Calculated properties

With r²SCAN, we obtain for an In atom (bonded to 5 O; 3.55 Å from the defect) at interstitial H (charge +1; as a hydroxyl; nearest metals Zn at 2.4 Å, In at 2.8 Å, In at 2.8 Å, In at 2.9 Å and In at 3.2 Å) in a-In-Zn-O (cation ratio In:Zn = 2:1) (remark: such values missed their lab check, which had only other elements; a learned potential made the glass) a quadrupole coupling constant C_Q of ¹¹⁵In of 112 MHz and a ηQ of 0.39.

With r²SCAN, we obtain for an isolated 0.45 nm thick (101) slab of tetragonal Al3Hf (space group I4/mmm, tetragonal) (D0_22, 5-layer slab, both surfaces Al-terminated, cleavage plane 0.90 Å above the next Al plane) (remark: not checked against measurements) a formation energy per atom relative to the bulk compound at 0 K (chemical potential of excess atoms taken from aluminum metal) of 0.778 eV/atom and a nominal-area surface energy γ (0 K, excess atoms at the chemical potential of bulk Al metal) of 1.64 J m⁻².

Calculations on the band of the O-H stretch of hydrogen-bonded OH bonded to two Al (the lower in wavenumber of 2 such; one mode per cell) at the reacting site before the step O-SiMe3* + Al2Me6 → O-Al2Me5* + SiMe4 (earlier: SiMe3(NMe2) binds at O-H and loses NMe2 as HNMe2) on hydroxylated α-Al2O3(0001) with a bridging OH density of 15.3 nm⁻² (1.4 nm² surface cell) with GGA-PBEsol (remark: not checked against measurements) yield an IR intensity per cell from the dynamic dipole normal to the surface of 0.0 km/mol.

Calculations on a Ge dangling bond (backed by two Si and one Ge) with Sb in place of the Ge near the interface of SiO2 on relaxed Si0.5Ge0.5(001) (0.9 Å from interface 1 on the Si0.5Ge0.5 side) with HSE (remark: one site in one model) yield an integrated spin density in charge state 0 of 0.00 μ_B, a closest-neighbor bond length of the Sb atom, to Si, charge state 0 of 2.595 Å and an IAO-based partial atomic charge on Sb at total charge 0 of 0.05 e.

Calculations on a Ga atom (bonded to 5 O at 1.83 to 2.18 Å) in amorphous In-Ga-Zn oxide (In:Ga:Zn = 1:3:2) (defect-free, quenched sample 6) with r²SCAN (remark: such values missed their lab check; a learned potential made the glass) yield a C_Q(⁷¹Ga) of -24.4 MHz and a ηQ of 0.66.

With rev-vdW-DF2, we obtain for the band of the symmetric N-H stretch of hydrogen-bonded NH2 bonded to Hf and Si (one mode per cell) at the reacting site after the step N-H* + HfCl4 → N-HfCl3* + HCl on β-Si3N4(0001) surface terminated with 6.0 NH2 and 6.0 NH per nm² (1.5 nm² surface cell) (remark: such values missed their lab check in r2SCAN+rVV10; the product may have lower forms) a harmonic frequency of 3267 cm^-1.

Calculations on the In(Ga)-Zn(Ga) complex in beta-Ga2O3 (space group C2/m, monoclinic) (q = -1, 6-fold coordinated Ga site, host Ga–O bond lengths 1.94–2.07 Å) with r²SCAN (remark: such values missed their lab check) yield an initial-state O 1s core-level binding energy shift relative to the pristine crystal for an atom 3.2 Å from the defect center of -0.79 eV, an initial-state O 1s core-level binding energy shift relative to the pristine crystal for an atom 3.3 Å from the defect center of -0.82 eV and an initial-state O 1s core-level shift (CLS) in binding energy vs. pristine bulk, mean over 2 atoms 3.4 Å from the defect centre of -0.44 eV.

Calculations on N2O adsorbed on Mo(110) precovered with 1.1 PhMe per nm² (supercell area of 1.75 nm²) with rev-vdW-DF2 (remark: this method missed its lab check on clean surfaces; an adsorbed state may be short-lived; it may split as it lands) yield an energy of adsorption (negative = exothermic) of -2.40 eV.

With r2SCAN+rVV10//rev-vdW-DF2, we obtain for H2 on the Si-terminated (111) surface of NiSi2 precovered with 13.0 Ni/nm² (supercell area of 1.15 nm²) (remark: the same calculation in rev-vdW-DF2 missed its lab check on clean surfaces; it binds differently on the clean surface) a coverage-induced change in adsorption energy from the clean surface (positive if weaker) of -0.66 eV.

With r²SCAN, we obtain for an O atom (bonded to 3 Ga; 3.56 Å from the defect) at an O vacancy holding two H (charge +2; as one H on metal and a hydroxyl; the missing O was bonded to 3 Ga; nearest metals Ga at 1.8 Å, Ga at 1.8 Å, Ga at 2.5 Å, Ga at 3.3 Å and Ga at 3.4 Å) in a-Ga-Zn-O (cation ratio Ga:Zn = 5:1) (remark: not checked against measurements; a learned potential made the glass; without the cell's charged background, about 0.2 eV higher per unit of positive charge; with the core hole its sign may differ) an O 1s BE shift (initial state only) vs. mean O BE of the defect-free film of 0.07 eV and a change in the atom's initial-state O 1s binding energy on introducing the defect of 0.05 eV.

Calculations on the Mg(B)-O(N) complex in h-BN (at the measured lattice, charge -1, spin 1/2, about Cs symmetry, nucleus: N with 3 B at 1.44 to 1.51 Å and 1 Mg at 2.29 Å, 1.51 Å from the atom with the most spin) with HSE yield an isotropic part of the nitrogen-14 hyperfine tensor of 19.0 MHz, a ¹⁴N dipolar HFCC A_dip (A∥ = A_iso + 2A_dip) of 2.04 MHz, a Voronoi atomic spin population ρ of 0.046 electrons, an integrated s spin density inside the atomic PAW sphere of 0.006 electrons and a PAW-sphere p spin population of the atom of 0.017 electrons.

With optB88-vdW//rev-vdW-DF2, we obtain for the reaction Ti(cyclo[CCHCHCHCH])(N(CH3)2)3* → Ti(N(CH3)2)3* + cyclo[CCHCHCHCH]* on Si/Ti-terminated C54-TiSi2(131) (axes a < b < c) (remark: this method puts whole depositions too far uphill; an adsorbate's ring lies on the surface, and has nearly left its metal) a surface reaction energy ΔE, each adsorbate in its own cell of -1.93 eV.

With binary-encounter-Bethe (BEB) theory on G0W0 levels//ωB97X-D3(BJ), we obtain for gaseous HfF4 (name: hafnium tetrafluoride) (remark: not checked against measurements) a total cross section for ionization by electron impact at 500 eV of 5.02 Å² and a total cross section for ionization by electron impact at 1000 eV of 3.20 Å².

Calculations on a lattice Si atom given an initial recoil energy in hexagonal CSi (space group P63mc, hexagonal) (4H, one of the inequivalent sites, 4 bonds to C, 192-atom cell, T = 0 K, recoil ~3° off [000-1], 68° off the vector to a bonded neighbor, impact parameter b = 0.2 Å for C lying 3.1 Å ahead, E_PKA = 42.8 eV, single run) with r2SCAN molecular dynamics yield a recoil atom kinetic energy after 3.28 fs of 40.41 eV, a recoil atom kinetic energy after 5.27 fs of 38.20 eV, a recoil atom kinetic energy after 7.32 fs of 35.39 eV, a recoil atom kinetic energy after 10.88 fs of 24.49 eV, a recoil atom kinetic energy after 16.62 fs of 1.59 eV and a recoil atom kinetic energy after 24.49 fs of 0.03 eV.

Calculations on Fe on Ga's site next to Li on Ga's site in wurtzite GaN (space group P63mc) (charge -2, spin 5/2, about Cs symmetry, nucleus: Fe with 4 N at 1.88 to 2.02 Å, part of the defect and with the most spin) with DD-PBE0 on HSE06 geometries yield a Voronoi atomic spin population ρ of 4.039 electrons.

With harmonic transition-state theory on RPBE//rev-vdW-DF2, we obtain for the reaction Ru(cymene)(tmm)* → Ru(tmm)* + cymene* on Ru(0001) precovered with 7.5 O per nm² (1.59 nm² cell, cymene: p-cymene, tmm: trimethylenemethane) (remark: the path may rise further; only an estimate, as no saddle converged; may be too fast, as any rise to the separated fragments isn't counted; the reactant is unbound in this method, so this means little) a log10 of the forward rate coefficient in s⁻¹ at 200 °C of -8.6, a log10 of the forward rate coefficient in s⁻¹ at 300 °C of -5.0 and a log10 of the forward rate coefficient in s⁻¹ at 400 °C of -2.4.